Calculated properties

NiCo4Pd [P2/m] by DFT (PBEsol) => compression modulus 231 GPa
cubic TiIrCoAl intermetallic [No. 216] by SevenNet-l3i5 (machine-learned potential) => compression modulus 196 GPa
tetragonal KBSiS4 [No. 82] by DFT (PBEsol) => compression modulus 42 GPa
tetragonal Y6AlSn intermetallic [No. 123] by DFT (PBEsol) => compression modulus 55 GPa
cubic Hf4O (hafnium oxide) [No. 221] by DFT (PBEsol) => compression modulus 150 GPa
trigonal La2Ag2SiZn [No. 156] by DFT (PBEsol) => compression modulus 71 GPa
orthorhombic CaMg2PdPt intermetallic [No. 63] by DFT (PBEsol) => compression modulus 72 GPa
orthorhombic AgBiSe (silver bismuth selenide) [No. 62] by DFT (PBEsol) => compression modulus 34 GPa